{"compound": "Na3NbSe2Te2", "space_group": "Fmm2", "method": "hybrid DFT (HSE06)", "formation enthalpy [eV per atom]": -0.9}
{"compound": "tetragonal VSc2AsO8", "space_group": "No. 82", "method": "DFT (r2SCAN)", "remark": "doubtful", "orientationally averaged effective hole mass (harmonic average) [m_0]": 2.531}
{"compound": "tetragonal Sn4Fe", "space_group": "No. 124", "method": "hybrid DFT (HSE06)", "stiffness matrix element C33 [GPa]": 152.3, "stiffness matrix element C44 [GPa]": 36.59, "Poisson's ratio (Hill)": 0.189, "longitudinal wave velocity of the polycrystalline aggregate [km/s]": 4.181, "transverse sound velocity vt of the polycrystalline aggregate [km/s]": 2.590, "elastic Debye temperature θD [K]": 302.3}
{"compound": "monoclinic Cu2Ag2Ni3", "space_group": "No. 12", "method": "DFT-PBEsol", "formation enthalpy [eV per atom]": 0.2}